Simulation summary

Crystal; Symmetry; Functional; Theoretical E_g [eV]
Al7PN2Sb4; #160; HSE06; 0.0